Computed values

The recoil ejection of F from the surface of (110) surface of molybdenum, initially bare, with 21.5 fluorine atoms added per square nanometer (outermost F coordinated to 1 Mo of the surface, one run after a 5.745 eV kick straight out along the normal, lateral cell area 0.84 nm², 0 K) was studied in r²SCAN molecular dynamics, where its maximum restoring force F_max on F equals 4.37 eV/Å, its F height change z − z0 at the peak restoring force equals 0.44 Å, its polar emission angle as the F comes clear of the surface equals 4 degrees, its lateral kinetic energy of the F atom as it clears the surface equals 0.00 eV, its slab KE as F clears the surface equals 0.49 eV and its maximum displacement magnitude among slab atoms when the F recoil has just cleared the surface equals 0.26 Å.